Calculated properties

Task: estimate the r2SCAN+rVV10 result for a 5-atom nickel cluster on the bare (001) face of β-Mo₂N (no chemical reaction with the support) (remark: this method missed its lab check; the slab's magnetism may be an artefact; the flat form isn't level).
Answer: energy of the heaped or upright form less the flat-lying form 0.62 eV

Q: What does r2SCAN-D4//ωB97X-D3(BJ) give for gaseous BMeEt (name: ethyl(methyl)boron) (remark: not checked against measurements)?
A: The IP_vert is 7.29 eV, the adiabatic electron affinity Eea is -0.04 eV and the anion VDE is 0.17 eV.

Q: What does r2SCAN-D4//ωB97X-D3(BJ) give for the gas-phase dissociation Rh(hfac)(cod) → Rh(hfac) + cod (cod: 1,5-cyclooctadiene, hfac: hexafluoroacetylacetonato) (remark: not checked against measurements; a ground state's spin is unsure)?
A: The ΔE_diss(0 K) is 4.22 eV.

Q: What does HISS give for substitutional tin (Sn_Ga) with additional hydrogen near the a-HfO₂/a-InGaZnO₄ heterointerface (z = 6.2 Å into amorphous InGaZnO₄, with z = 0 at interface 1) (remark: one site in one model; not checked against measurements)?
A: The energy required to remove the H atom to a free neutral atom at fixed defect charge +1 is 1.46 eV, the energy required to remove the H atom to a free atom, with the Fermi level at the VBM of amorphous InGaZnO₄ is 5.88 eV, the binding energy Eb referenced to an isolated H atom, positive for a bound state, for the Fermi level at the middle of the amorphous InGaZnO₄ band gap is 4.10 eV and the Eb(H) at EF = EC of a-InGaZnO₄ (vs. free H atom, Eb > 0 means bound) is 2.33 eV.

Q: What does DFT (r2SCAN) give for the B_Si defect in orthorhombic NiSi (Pnma) (remark: not checked against measurements)?
A: The relative formation energy of B (most stable site = 0) under extreme Ni-rich conditions, at which a native defect forms at no energy cost is 0.00 eV, the relative formation energy of B (most stable site = 0) under extreme Si-rich conditions, at which a native defect forms at no energy cost is 1.25 eV and the formation energy relative to the most stable B site, at the midpoint of the chemical potential range is 0.00 eV.

Q: What does r2SCAN+rVV10 give for one H2 molecule in amorphous-phase Si₃N₄ (at the migration bottleneck of one glass model, centred 1.76 Å from the nearest atom before gas insertion, tightest contact 1.89 Å from guest H to host N) (remark: not checked against measurements; a learned potential made the glass; for the intact gas, which may also react with the glass; the gas reacts beyond the saddle)?
A: The permeation barrier (highest point on the lowest-barrier path through the glass, relative to the free gas) is 2.74 eV, the migration barrier from the lowest-energy site to the highest saddle point on the most favorable path through the glass is 2.73 eV and the permeation-barrier zero-point correction ΔE_ZPE is 0.26 eV.

Q: What does r2SCAN+rVV10 give for the reaction Cl* + H* → HCl(g) (recombinative desorption) at the two atoms of one dimer (Ge-Cl and Si-H) on otherwise clean Ge(001)-2×1 (2.56 nm² cell) (remark: this method missed its lab check on barriers; the saddle may be that of another motion)?
A: The ΔE‡ is 2.11 eV, the reverse barrier height with respect to an intermediate is 1.23 eV and the energetic span of the reaction path, desorption included (largest rise from any state to a later one) is 2.30 eV.

Task: estimate the TASK on r2SCAN geometries result for Bi-doped Si (Fd-3m, 3.12 at.% substitutional Bi, 1.5×10²¹ cm⁻³) (periodically repeated neutral dopants, lattice constants fixed at the undoped r2SCAN values, no SOC) (remark: not checked against measurements).
Answer: energy shift on doping of the lowest component of the split conduction band minimum -0.217 eV, spectral weight of the lowest level of the split conduction band edge 78 %, ΔE of the second-lowest split CBM level (doped minus undoped) 0.298 eV and spectral weight of the second-lowest CBM-derived level 18 %